Simulation summary

At the r2SCAN level, NiCoSi4 (P4/mmm) shows a bulk elastic modulus of 189 GPa.
At the PBE level, ZrCuSi2 (P4/nmm) (under -1% of biaxial strain in the (001) plane (on the ordered crystal's own axes)) shows a lattice parameter a of 3.673 angstrom and a lattice parameter c of 9.170 angstrom.